Relaxed structures from a DFT study of these cases:
- tris(acetylacetonato)ruthenium adsorbed on bare Pt(111)
- the reaction Ru(acac)3 → Ru(acac)2* + acac* (Ru(acac)3 = tris(acetylacetonato)ruthenium) on bare Pt(111)
- the reaction Ru(acac)3 → C15H20O6Ru* + H* (by C-H scission; Ru(acac)3 = tris(acetylacetonato)ruthenium) on bare Pt(111)

They can include metastable forms and reference structures, such as a clean host or a free molecule. Learned potentials proposed many of the starting structures, and made any amorphous part.

A slab (C15H21O6Pt100Ru, net moment 4 μB), relaxed in r2SCAN+rVV10 with the first 50 atoms held:
143
Lattice="13.878 0 0 -6.939 12.0187 0 0 0 30" pbc="T T F"
Pt 0 1.602 6
Pt 2.776 1.602 6
Pt 5.551 1.602 6
Pt 8.327 1.602 6
Pt 11.102 1.602 6
Pt -1.388 4.006 6
Pt 1.388 4.006 6
Pt 4.163 4.006 6
Pt 6.939 4.006 6
Pt 9.715 4.006 6
Pt -2.776 6.41 6
Pt 0 6.41 6
Pt 2.776 6.41 6
Pt 5.551 6.41 6
Pt 8.327 6.41 6
Pt -4.163 8.814 6
Pt -1.388 8.814 6
Pt 1.388 8.814 6
Pt 4.163 8.814 6
Pt 6.939 8.814 6
Pt -5.551 11.217 6
Pt -2.776 11.217 6
Pt 0 11.217 6
Pt 2.776 11.217 6
Pt 5.551 11.217 6
Pt 1.388 0.801 8.266
Pt 4.163 0.801 8.266
Pt 6.939 0.801 8.266
Pt 9.715 0.801 8.266
Pt 12.49 0.801 8.266
Pt 0 3.205 8.266
Pt 2.776 3.205 8.266
Pt 5.551 3.205 8.266
Pt 8.327 3.205 8.266
Pt 11.102 3.205 8.266
Pt -1.388 5.609 8.266
Pt 1.388 5.609 8.266
Pt 4.163 5.609 8.266
Pt 6.939 5.609 8.266
Pt 9.715 5.609 8.266
Pt -2.776 8.012 8.266
Pt 0 8.012 8.266
Pt 2.776 8.012 8.266
Pt 5.551 8.012 8.266
Pt 8.327 8.012 8.266
Pt -4.163 10.416 8.266
Pt -1.388 10.416 8.266
Pt 1.388 10.416 8.266
Pt 4.163 10.416 8.266
Pt 6.939 10.416 8.266
Pt 2.781 0.012 10.493
Pt 1.397 2.412 10.491
Pt 4.176 2.399 10.5
Pt 6.949 2.403 10.507
Pt 9.716 2.396 10.498
Pt 12.486 2.402 10.492
Pt -2.776 4.807 10.503
Pt 0.017 4.823 10.496
Pt 2.785 4.818 10.496
Pt 5.552 4.807 10.509
Pt 8.323 4.806 10.507
Pt -1.39 7.212 10.497
Pt 4.179 7.221 10.498
Pt 6.943 7.218 10.505
Pt 9.71 7.21 10.51
Pt 1.392 7.255 10.544
Pt -5.549 9.625 10.506
Pt -2.781 9.624 10.498
Pt -0.001 9.63 10.529
Pt 2.779 9.609 10.522
Pt 6.915 12.016 10.531
Pt 5.563 9.651 10.566
Pt -1.345 12.01 10.552
Pt 1.399 11.999 10.582
Pt 4.15 11.984 10.609
Pt 0.046 1.641 12.731
Pt 2.793 1.623 12.794
Pt 5.548 1.635 12.784
Pt 8.339 1.624 12.788
Pt 11.113 1.658 12.77
Pt -1.371 4.035 12.769
Pt 1.409 4.036 12.782
Pt 4.171 4.016 12.793
Pt 6.946 4.012 12.799
Pt 9.719 4.024 12.792
Pt -2.776 6.404 12.793
Pt 0.003 6.419 12.781
Pt 2.788 6.411 12.773
Pt 5.569 6.397 12.798
Pt 8.338 6.394 12.802
Pt -4.167 8.806 12.795
Pt -1.435 8.787 12.751
Pt 4.212 8.771 12.771
Pt 6.982 8.78 12.79
Pt -5.511 11.226 12.777
Pt -2.802 11.229 12.78
Pt 1.371 8.865 12.874
Pt 2.87 11.206 12.88
Pt -0.064 11.23 12.953
Pt 5.63 11.209 13.04
C 1.404 9.617 14.835
O 2.565 10.403 14.901
C 0.173 10.466 14.947
H -0.733 9.876 15.105
H 0.149 1.944 15.246
C 5.894 11.517 15.174
H 6.985 11.594 15.17
H 2.376 7.779 15.393
H -2.044 11.813 15.441
C 12.196 0.793 15.451
H -1.342 2.908 15.487
H 0.608 7.717 15.45
O 10.963 0.931 15.632
H 5.873 8.34 15.644
H 7.333 9.333 15.557
C 0.109 11.744 15.646
H 5.686 1.37 15.663
C -0.825 1.983 15.741
C 1.479 8.342 15.659
C 5.705 0.316 15.95
C 5.507 10.389 16.019
O 8.031 0.378 16.111
C 6.394 9.191 16.094
Ru 2.851 11.535 16.513
H 1.51 8.581 16.721
H -0.661 1.968 16.828
O 4.512 10.393 16.788
H 5.564 0.269 17.036
H 6.577 8.945 17.142
O 1.767 10.346 17.717
O 10.097 0.768 18.05
H -0.562 9.57 18.693
C 1.231 10.707 18.817
C 9.387 0.824 19.11
H 9.566 2.919 19.396
C 0.269 9.707 19.389
H 0.764 8.74 19.487
C 1.488 11.903 19.491
C 9.672 2.006 19.985
H 10.71 1.963 20.323
H 7.898 0.057 20.417
H -0.12 10.016 20.357
H 9.015 2.048 20.851

A slab (C15H21O6Pt100Ru, net moment 0.1 μB), relaxed in r2SCAN+rVV10 with the first 50 atoms held:
143
Lattice="13.878 0 0 -6.939 12.0187 0 0 0 30" pbc="T T F"
Pt 0 1.602 6
Pt 2.776 1.602 6
Pt 5.551 1.602 6
Pt 8.327 1.602 6
Pt 11.102 1.602 6
Pt -1.388 4.006 6
Pt 1.388 4.006 6
Pt 4.163 4.006 6
Pt 6.939 4.006 6
Pt 9.715 4.006 6
Pt -2.776 6.41 6
Pt 0 6.41 6
Pt 2.776 6.41 6
Pt 5.551 6.41 6
Pt 8.327 6.41 6
Pt -4.163 8.814 6
Pt -1.388 8.814 6
Pt 1.388 8.814 6
Pt 4.163 8.814 6
Pt 6.939 8.814 6
Pt -5.551 11.217 6
Pt -2.776 11.217 6
Pt 0 11.217 6
Pt 2.776 11.217 6
Pt 5.551 11.217 6
Pt 1.388 0.801 8.266
Pt 4.163 0.801 8.266
Pt 6.939 0.801 8.266
Pt 9.715 0.801 8.266
Pt 12.49 0.801 8.266
Pt 0 3.205 8.266
Pt 2.776 3.205 8.266
Pt 5.551 3.205 8.266
Pt 8.327 3.205 8.266
Pt 11.102 3.205 8.266
Pt -1.388 5.609 8.266
Pt 1.388 5.609 8.266
Pt 4.163 5.609 8.266
Pt 6.939 5.609 8.266
Pt 9.715 5.609 8.266
Pt -2.776 8.012 8.266
Pt 0 8.012 8.266
Pt 2.776 8.012 8.266
Pt 5.551 8.012 8.266
Pt 8.327 8.012 8.266
Pt -4.163 10.416 8.266
Pt -1.388 10.416 8.266
Pt 1.388 10.416 8.266
Pt 4.163 10.416 8.266
Pt 6.939 10.416 8.266
Pt 0.047 0.001 10.534
Pt 2.808 0.021 10.542
Pt 8.325 0.005 10.53
Pt 11.13 0.006 10.488
Pt 1.409 2.411 10.503
Pt 6.914 2.391 10.53
Pt 12.465 2.408 10.482
Pt -0.03 4.803 10.493
Pt 2.777 4.801 10.493
Pt 5.544 4.803 10.5
Pt 8.312 4.811 10.503
Pt 11.067 4.793 10.5
Pt -4.162 7.222 10.495
Pt -1.397 7.213 10.495
Pt 1.378 7.201 10.488
Pt 4.169 7.208 10.502
Pt 6.951 7.228 10.504
Pt -2.761 9.639 10.536
Pt 0.011 9.637 10.539
Pt 2.792 9.607 10.49
Pt 5.576 9.621 10.506
Pt -5.528 9.654 10.546
Pt 4.178 2.362 10.634
Pt 9.652 2.38 10.558
Pt -1.366 11.997 10.623
Pt -0.085 1.66 12.716
Pt 2.881 11.194 12.721
Pt 11.063 1.611 12.786
Pt -1.444 4.026 12.793
Pt 9.677 4.003 12.797
Pt 1.329 4.086 12.754
Pt 4.142 4.111 12.81
Pt 6.923 4.063 12.781
Pt -2.786 6.392 12.79
Pt -0.016 6.408 12.791
Pt 2.79 6.427 12.785
Pt 5.573 6.444 12.791
Pt 8.332 6.417 12.794
Pt 1.451 8.738 12.758
Pt -4.137 8.769 12.783
Pt -1.361 8.752 12.789
Pt 4.225 8.81 12.787
Pt 6.983 8.831 12.796
Pt 5.609 11.228 12.781
Pt 8.229 1.59 12.934
Pt 2.686 1.74 12.934
Pt 5.459 1.706 12.905
Pt 0.135 11.088 12.925
Pt -5.419 11.233 12.922
Pt -2.683 11.199 12.867
C 7.483 1.082 14.858
C 1.948 1.176 14.864
H 0.862 1.329 14.893
O 6.116 1.402 14.896
O -3.308 11.441 14.903
H 1.894 11.446 14.909
C 0.813 11.629 14.871
C -4.683 11.729 14.856
H 0.975 3.596 15.315
H 1.692 9.177 15.318
H 9.372 1.789 15.614
H -5.238 9.798 15.619
H 7.318 10.982 15.608
C 2.598 2.206 15.665
H 8.064 2.986 15.673
C 0.135 10.634 15.694
C 8.308 1.932 15.808
H 2.522 4.333 15.806
C -5.493 10.846 15.787
C 1.859 3.479 15.945
H 0.129 8.507 15.851
C 0.83 9.334 15.969
Ru 4.85 0.441 16.177
O 3.716 2.092 16.221
O -0.964 10.798 16.273
H 8.079 1.644 16.837
H -5.255 11.101 16.822
H 1.551 3.46 16.996
H 1.164 9.348 17.011
O 5.948 1.338 17.579
O -3.233 11.677 17.618
C 3.66 0.028 18.837
C 5.61 1.542 18.792
H 6.628 3.396 18.99
H -5.33 11.717 19.303
C 4.513 0.962 19.43
C 6.529 2.459 19.541
H -4.307 10.302 19.491
H 7.524 2.012 19.597
C -4.35 11.38 19.649
H 4.355 1.197 20.472
H 6.173 2.661 20.548
H -4.256 11.601 20.71

A slab (C15H21O6Pt100Ru, net moment 6.1 μB), relaxed in r2SCAN+rVV10 with the first 50 atoms held:
143
Lattice="13.878 0 0 -6.939 12.0187 0 0 0 30" pbc="T T F"
Pt 0 1.602 6
Pt 2.776 1.602 6
Pt 5.551 1.602 6
Pt 8.327 1.602 6
Pt 11.102 1.602 6
Pt -1.388 4.006 6
Pt 1.388 4.006 6
Pt 4.163 4.006 6
Pt 6.939 4.006 6
Pt 9.715 4.006 6
Pt -2.776 6.41 6
Pt 0 6.41 6
Pt 2.776 6.41 6
Pt 5.551 6.41 6
Pt 8.327 6.41 6
Pt -4.163 8.814 6
Pt -1.388 8.814 6
Pt 1.388 8.814 6
Pt 4.163 8.814 6
Pt 6.939 8.814 6
Pt -5.551 11.217 6
Pt -2.776 11.217 6
Pt 0 11.217 6
Pt 2.776 11.217 6
Pt 5.551 11.217 6
Pt 1.388 0.801 8.266
Pt 4.163 0.801 8.266
Pt 6.939 0.801 8.266
Pt 9.715 0.801 8.266
Pt 12.49 0.801 8.266
Pt 0 3.205 8.266
Pt 2.776 3.205 8.266
Pt 5.551 3.205 8.266
Pt 8.327 3.205 8.266
Pt 11.102 3.205 8.266
Pt -1.388 5.609 8.266
Pt 1.388 5.609 8.266
Pt 4.163 5.609 8.266
Pt 6.939 5.609 8.266
Pt 9.715 5.609 8.266
Pt -2.776 8.012 8.266
Pt 0 8.012 8.266
Pt 2.776 8.012 8.266
Pt 5.551 8.012 8.266
Pt 8.327 8.012 8.266
Pt -4.163 10.416 8.266
Pt -1.388 10.416 8.266
Pt 1.388 10.416 8.266
Pt 4.163 10.416 8.266
Pt 6.939 10.416 8.266
Pt 2.778 -0.001 10.495
Pt 8.344 -0.001 10.5
Pt -1.391 2.409 10.502
Pt 1.388 2.403 10.497
Pt 4.168 2.411 10.5
Pt 6.945 2.401 10.498
Pt 9.723 2.426 10.544
Pt -0.007 4.808 10.509
Pt 2.777 4.813 10.502
Pt 5.552 4.814 10.495
Pt 8.347 4.8 10.542
Pt -4.16 7.208 10.508
Pt -1.387 7.203 10.504
Pt 1.39 7.209 10.511
Pt 4.167 7.218 10.502
Pt 6.939 7.21 10.5
Pt -2.768 9.612 10.51
Pt 0.007 9.611 10.506
Pt 2.777 9.615 10.508
Pt 8.33 9.604 10.501
Pt -1.379 12.016 10.502
Pt 6.919 12.001 10.543
Pt 11.076 4.793 10.57
Pt 5.553 9.636 10.556
Pt 4.186 12.01 10.562
Pt 0.022 1.613 12.749
Pt 6.912 4.023 12.74
Pt -5.505 11.198 12.75
Pt 2.792 1.603 12.772
Pt 5.548 1.596 12.773
Pt 8.327 1.582 12.757
Pt 11.113 1.6 12.78
Pt -1.356 4.014 12.797
Pt 1.406 4.014 12.788
Pt 4.158 4.006 12.789
Pt -2.748 6.44 12.784
Pt 0.014 6.413 12.8
Pt 2.776 6.401 12.795
Pt 5.551 6.411 12.795
Pt 8.325 6.43 12.785
Pt -4.144 8.814 12.798
Pt -1.368 8.819 12.795
Pt 1.392 8.808 12.798
Pt 4.156 8.786 12.773
Pt 6.958 8.793 12.79
Pt -2.752 11.216 12.789
Pt 0.002 11.207 12.79
Pt 2.768 11.208 12.798
Pt 9.737 4.036 13.027
Pt 5.564 11.19 13.03
C 9.467 4.12 15.184
H 8.818 4.998 15.226
C 5.795 11.139 15.211
H 6.772 3.79 15.258
H 6.512 10.319 15.268
H -5.434 11.703 15.268
C 13.351 0.426 15.441
H 1.355 1.459 15.449
H 6.774 2.007 15.438
C 8.734 2.876 15.425
H -3.261 6.484 15.439
H 4.818 8.685 15.368
O 12.696 1.499 15.555
O 9.294 1.754 15.554
H -1.634 5.802 15.622
H 3.132 9.193 15.627
C 0.937 0.493 15.735
C 7.271 2.934 15.721
C 10.696 4.383 15.941
C 4.544 10.77 15.873
C -2.655 5.781 16.012
C 4.163 9.325 15.96
O 3.795 11.567 16.489
Ru 10.992 1.53 16.635
O 11.288 3.533 16.643
H 1.016 0.397 16.827
H 7.204 3.039 16.813
H 4.208 9.025 17.012
H -2.611 6.086 17.061
O 12.4 1.225 18.035
O 9.571 1.63 18.051
C 12.167 0.896 19.247
C 9.71 1.259 19.261
H 7.661 0.766 19.545
H 6.966 11.724 19.557
C 10.913 0.864 19.858
C 13.396 0.546 20.034
H 0.21 1.39 20.018
C 8.449 1.305 20.072
H 8.121 2.342 20.171
H 10.876 0.573 20.897
H 13.165 0.287 21.064
H 8.584 0.881 21.065

A slab (C15H21O6Pt100Ru, net moment 6.7 μB), relaxed in r2SCAN+rVV10 with the first 50 atoms held:
143
Lattice="13.878 0 0 -6.939 12.0187 0 0 0 30" pbc="T T F"
Pt 0 1.602 6
Pt 2.776 1.602 6
Pt 5.551 1.602 6
Pt 8.327 1.602 6
Pt 11.102 1.602 6
Pt -1.388 4.006 6
Pt 1.388 4.006 6
Pt 4.163 4.006 6
Pt 6.939 4.006 6
Pt 9.715 4.006 6
Pt -2.776 6.41 6
Pt 0 6.41 6
Pt 2.776 6.41 6
Pt 5.551 6.41 6
Pt 8.327 6.41 6
Pt -4.163 8.814 6
Pt -1.388 8.814 6
Pt 1.388 8.814 6
Pt 4.163 8.814 6
Pt 6.939 8.814 6
Pt -5.551 11.217 6
Pt -2.776 11.217 6
Pt 0 11.217 6
Pt 2.776 11.217 6
Pt 5.551 11.217 6
Pt 1.388 0.801 8.266
Pt 4.163 0.801 8.266
Pt 6.939 0.801 8.266
Pt 9.715 0.801 8.266
Pt 12.49 0.801 8.266
Pt 0 3.205 8.266
Pt 2.776 3.205 8.266
Pt 5.551 3.205 8.266
Pt 8.327 3.205 8.266
Pt 11.102 3.205 8.266
Pt -1.388 5.609 8.266
Pt 1.388 5.609 8.266
Pt 4.163 5.609 8.266
Pt 6.939 5.609 8.266
Pt 9.715 5.609 8.266
Pt -2.776 8.012 8.266
Pt 0 8.012 8.266
Pt 2.776 8.012 8.266
Pt 5.551 8.012 8.266
Pt 8.327 8.012 8.266
Pt -4.163 10.416 8.266
Pt -1.388 10.416 8.266
Pt 1.388 10.416 8.266
Pt 4.163 10.416 8.266
Pt 6.939 10.416 8.266
Pt 1.386 2.395 10.497
Pt 4.171 2.396 10.496
Pt 6.946 2.394 10.503
Pt 9.716 2.398 10.509
Pt 12.483 2.385 10.499
Pt -0.004 4.797 10.502
Pt 2.782 4.796 10.5
Pt 5.558 4.8 10.502
Pt 8.326 4.803 10.51
Pt 11.098 4.8 10.505
Pt -1.391 7.203 10.51
Pt 1.389 7.206 10.494
Pt 4.166 7.208 10.498
Pt 6.945 7.214 10.509
Pt 9.711 7.211 10.504
Pt -2.776 9.61 10.507
Pt -0.007 9.614 10.5
Pt 2.775 9.637 10.545
Pt 5.56 9.61 10.503
Pt -6.922 11.995 10.544
Pt -4.177 12.001 10.542
Pt -1.386 12.016 10.5
Pt -5.547 9.641 10.57
Pt 1.408 12.003 10.555
Pt 4.148 11.998 10.562
Pt 2.808 1.607 12.743
Pt 1.357 8.777 12.746
Pt -0.012 1.604 12.751
Pt 5.557 1.594 12.796
Pt 8.311 1.615 12.776
Pt 11.104 1.602 12.799
Pt -1.39 4.001 12.789
Pt 1.392 4.003 12.772
Pt 4.173 4.001 12.789
Pt 6.939 4.001 12.796
Pt 9.715 3.996 12.797
Pt -2.771 6.381 12.795
Pt -0.004 6.383 12.788
Pt 2.777 6.387 12.772
Pt 5.558 6.382 12.789
Pt 8.33 6.389 12.798
Pt -4.141 8.766 12.78
Pt -1.39 8.789 12.797
Pt 4.171 8.779 12.754
Pt 6.94 8.776 12.798
Pt -2.751 11.2 12.785
Pt -0.02 11.206 12.788
Pt 5.55 11.199 12.782
Pt -5.528 11.177 13.028
Pt 2.754 11.214 13.032
H 2.544 1.91 15.235
H 1.64 8.485 15.242
C 2.572 11.037 15.2
C -5.335 11.381 15.19
H -4.257 11.552 15.237
H 1.495 10.868 15.251
C 0.834 0.586 15.427
H 7.959 1.149 15.39
H 0.964 2.727 15.448
H -3.772 9.26 15.41
C 3.343 9.815 15.443
H 3.22 7.674 15.472
O 13.459 0.606 15.553
H 9.303 2.29 15.625
H 8.76 8.119 15.607
O 4.597 9.797 15.568
C 1.563 1.857 15.717
C 2.616 8.543 15.733
C 9.859 0.254 15.906
C -5.678 10.15 15.909
C 8.853 1.36 15.98
C -4.674 9.043 15.984
O 10.909 0.424 16.568
O 7.152 9.985 16.575
Ru 5.561 11.214 16.64
H 1.709 1.866 16.806
H 2.461 8.539 16.821
H 8.579 1.509 17.029
H -4.417 8.878 17.034
O 13.39 0.327 18.042
O 4.679 10.091 18.054
C 13.282 0.176 19.303
C 4.805 10.242 19.314
H -0.097 2.176 19.831
H 4.314 8.241 19.842
H 1.256 1.057 19.872
H 2.962 9.36 19.913
C 5.577 11.219 19.947
C 0.196 1.163 20.111
C 4.027 9.253 20.132
H 5.583 11.221 21.028
H 0.055 1.025 21.18
H 4.187 9.386 21.199

A slab (C15H21O6Pt100Ru, net moment 2.3 μB), relaxed in r2SCAN+rVV10 with the first 50 atoms held:
143
Lattice="13.878 0 0 -6.939 12.0187 0 0 0 30" pbc="T T F"
Pt 0 1.602 6
Pt 2.776 1.602 6
Pt 5.551 1.602 6
Pt 8.327 1.602 6
Pt 11.102 1.602 6
Pt -1.388 4.006 6
Pt 1.388 4.006 6
Pt 4.163 4.006 6
Pt 6.939 4.006 6
Pt 9.715 4.006 6
Pt -2.776 6.41 6
Pt 0 6.41 6
Pt 2.776 6.41 6
Pt 5.551 6.41 6
Pt 8.327 6.41 6
Pt -4.163 8.814 6
Pt -1.388 8.814 6
Pt 1.388 8.814 6
Pt 4.163 8.814 6
Pt 6.939 8.814 6
Pt -5.551 11.217 6
Pt -2.776 11.217 6
Pt 0 11.217 6
Pt 2.776 11.217 6
Pt 5.551 11.217 6
Pt 1.388 0.801 8.266
Pt 4.163 0.801 8.266
Pt 6.939 0.801 8.266
Pt 9.715 0.801 8.266
Pt 12.49 0.801 8.266
Pt 0 3.205 8.266
Pt 2.776 3.205 8.266
Pt 5.551 3.205 8.266
Pt 8.327 3.205 8.266
Pt 11.102 3.205 8.266
Pt -1.388 5.609 8.266
Pt 1.388 5.609 8.266
Pt 4.163 5.609 8.266
Pt 6.939 5.609 8.266
Pt 9.715 5.609 8.266
Pt -2.776 8.012 8.266
Pt 0 8.012 8.266
Pt 2.776 8.012 8.266
Pt 5.551 8.012 8.266
Pt 8.327 8.012 8.266
Pt -4.163 10.416 8.266
Pt -1.388 10.416 8.266
Pt 1.388 10.416 8.266
Pt 4.163 10.416 8.266
Pt 6.939 10.416 8.266
Pt 5.549 0.004 10.505
Pt 8.33 0.001 10.507
Pt 11.103 0.015 10.505
Pt 13.86 0.019 10.504
Pt 1.382 2.409 10.497
Pt 4.161 2.405 10.51
Pt 6.933 2.406 10.51
Pt 9.704 2.403 10.502
Pt -0.005 4.821 10.535
Pt 2.78 4.818 10.503
Pt 5.547 4.82 10.507
Pt 8.312 4.814 10.503
Pt 11.096 4.806 10.52
Pt 4.147 7.227 10.501
Pt 6.938 7.229 10.497
Pt -2.772 9.608 10.507
Pt -0.007 9.615 10.513
Pt 2.763 9.613 10.507
Pt 5.54 9.63 10.51
Pt 8.323 9.613 10.501
Pt -4.18 12.017 10.501
Pt -1.394 2.454 10.552
Pt -4.125 7.194 10.558
Pt -1.378 7.195 10.582
Pt 1.351 7.202 10.56
Pt 1.423 3.986 12.748
Pt -0.015 1.619 12.788
Pt 2.767 1.607 12.787
Pt 5.542 1.609 12.796
Pt 8.306 1.601 12.798
Pt 11.084 1.619 12.786
Pt 4.17 4.009 12.797
Pt 6.909 4.006 12.804
Pt 9.648 3.99 12.764
Pt 2.81 6.429 12.795
Pt 5.532 6.425 12.78
Pt 8.255 6.421 12.785
Pt -4.211 8.85 12.792
Pt -1.393 8.836 12.798
Pt 1.398 8.844 12.807
Pt 4.157 8.84 12.801
Pt 6.911 8.841 12.792
Pt -5.583 11.234 12.787
Pt -2.797 11.235 12.762
Pt -0.001 11.229 12.786
Pt 2.773 11.232 12.794
Pt 5.535 11.244 12.799
Pt -1.417 4.071 12.89
Pt -2.878 6.438 12.858
Pt 0.077 6.432 12.969
C -1.455 4.887 14.811
O -2.543 5.803 14.847
C -0.165 5.646 14.907
H 0.69 4.954 14.973
H -3.009 11.203 14.971
H 6.794 7.944 15.41
H -1.322 10.887 15.394
H -0.777 2.993 15.517
H 11.344 3.197 15.611
H 6.004 6.361 15.622
C -1.577 3.701 15.745
H 2.109 6.697 15.787
H 1.258 8.231 15.771
O -2.504 8.649 15.839
C -2.322 10.995 15.819
C -0.024 6.582 16.031
O 9.034 7.199 16.048
C 6.688 7.085 16.073
C 8.025 6.47 16.349
C 1.291 7.248 16.256
Ru -2.969 6.806 16.528
C -2.749 9.729 16.477
H -2.359 11.852 16.488
H -1.488 4.023 16.786
C 8.093 5.203 16.934
O -0.937 6.794 16.861
H 6.247 7.422 17.017
H 7.157 4.675 17.059
H 9.661 2.484 17.296
O 10.436 5.046 17.346
H 1.462 7.395 17.322
C 9.25 4.566 17.383
C -3.348 9.816 17.744
C 9.163 3.189 17.968
H 8.134 2.868 18.109
H -3.533 10.81 18.124
O -3.368 7.521 18.329
C -3.602 8.753 18.598
H 9.697 3.16 18.919
C -4.137 8.989 19.977
H 8.817 8.422 20.107
H -4.328 10.043 20.166
H -3.424 8.611 20.713

A slab (C15H21O6Pt100Ru, net moment 8.9 μB), relaxed in r2SCAN+rVV10 with the first 50 atoms held:
143
Lattice="13.878 0 0 -6.939 12.0187 0 0 0 30" pbc="T T F"
Pt 0 1.602 6
Pt 2.776 1.602 6
Pt 5.551 1.602 6
Pt 8.327 1.602 6
Pt 11.102 1.602 6
Pt -1.388 4.006 6
Pt 1.388 4.006 6
Pt 4.163 4.006 6
Pt 6.939 4.006 6
Pt 9.715 4.006 6
Pt -2.776 6.41 6
Pt 0 6.41 6
Pt 2.776 6.41 6
Pt 5.551 6.41 6
Pt 8.327 6.41 6
Pt -4.163 8.814 6
Pt -1.388 8.814 6
Pt 1.388 8.814 6
Pt 4.163 8.814 6
Pt 6.939 8.814 6
Pt -5.551 11.217 6
Pt -2.776 11.217 6
Pt 0 11.217 6
Pt 2.776 11.217 6
Pt 5.551 11.217 6
Pt 1.388 0.801 8.266
Pt 4.163 0.801 8.266
Pt 6.939 0.801 8.266
Pt 9.715 0.801 8.266
Pt 12.49 0.801 8.266
Pt 0 3.205 8.266
Pt 2.776 3.205 8.266
Pt 5.551 3.205 8.266
Pt 8.327 3.205 8.266
Pt 11.102 3.205 8.266
Pt -1.388 5.609 8.266
Pt 1.388 5.609 8.266
Pt 4.163 5.609 8.266
Pt 6.939 5.609 8.266
Pt 9.715 5.609 8.266
Pt -2.776 8.012 8.266
Pt 0 8.012 8.266
Pt 2.776 8.012 8.266
Pt 5.551 8.012 8.266
Pt 8.327 8.012 8.266
Pt -4.163 10.416 8.266
Pt -1.388 10.416 8.266
Pt 1.388 10.416 8.266
Pt 4.163 10.416 8.266
Pt 6.939 10.416 8.266
Pt 8.337 0.005 10.503
Pt 11.107 0.008 10.506
Pt -1.376 2.406 10.518
Pt 1.394 2.404 10.502
Pt 4.167 2.411 10.499
Pt 6.943 2.408 10.498
Pt 9.73 2.432 10.549
Pt -0.015 4.809 10.506
Pt 2.78 4.82 10.499
Pt 5.561 4.818 10.497
Pt 8.354 4.801 10.547
Pt -4.157 7.212 10.511
Pt -1.391 7.205 10.506
Pt 1.389 7.21 10.512
Pt 4.17 7.216 10.513
Pt 6.949 7.209 10.507
Pt -5.549 9.611 10.512
Pt -2.766 9.612 10.512
Pt 0.013 9.609 10.507
Pt 2.783 9.614 10.511
Pt 5.552 9.611 10.51
Pt -6.932 12.012 10.508
Pt -4.156 12.01 10.506
Pt -1.381 12.014 10.507
Pt 11.079 4.79 10.589
Pt 0.031 1.589 12.792
Pt 2.803 1.591 12.77
Pt 5.561 1.599 12.774
Pt 8.35 1.588 12.751
Pt 11.143 1.583 12.79
Pt -1.351 4.007 12.821
Pt 1.411 4.021 12.756
Pt 4.172 4.011 12.78
Pt 6.923 4.02 12.757
Pt -2.743 6.435 12.79
Pt 0.019 6.42 12.797
Pt 2.791 6.422 12.795
Pt 5.558 6.42 12.798
Pt 8.326 6.434 12.785
Pt -4.148 8.822 12.796
Pt -1.365 8.824 12.794
Pt 1.406 8.817 12.799
Pt 4.176 8.816 12.804
Pt 6.949 8.821 12.798
Pt -5.53 11.212 12.799
Pt -2.757 11.214 12.798
Pt 0.015 11.211 12.786
Pt 2.795 11.211 12.792
Pt 5.57 11.207 12.793
Pt 9.736 4.022 13.05
H 1.536 3.837 15.172
C 9.347 3.958 15.179
H 8.392 4.49 15.176
H 7.001 2.582 15.274
H 2.525 2.365 15.429
H -2.786 6.593 15.409
H 7.709 0.95 15.505
C 9.168 2.526 15.459
H 9.332 6.588 15.527
H 5.82 10.061 15.572
O 10.124 1.73 15.651
H 1.431 0.273 15.814
C 7.795 2.008 15.752
C 0.414 2.138 15.846
O -0.675 2.816 15.814
C 1.671 2.94 15.79
C 0.476 0.745 16.012
C 10.306 4.717 15.993
C 10.243 6.208 15.991
H 7.512 10.142 16.077
C 6.5 10.445 16.342
C 6.36 11.932 16.403
O 12.166 0.326 16.849
H 7.695 2.101 16.844
H 1.876 3.284 16.811
O 11.126 4.198 16.781
Ru 11.659 2.232 16.91
H -3.523 6.575 17.012
H 6.2 10 17.293
O 10.206 1.812 18.234
O -0.912 2.566 18.365
C 10.429 1.479 19.444
C -1.049 2.126 19.559
H 8.796 0.14 19.657
H 1.002 1.74 19.944
C 11.667 1.567 20.093
C 9.223 0.992 20.189
H 8.464 1.776 20.203
C 0.176 2.283 20.409
H 0.463 3.335 20.442
H 11.705 1.251 21.125
H 9.458 0.703 21.211
H 0.025 1.916 21.421
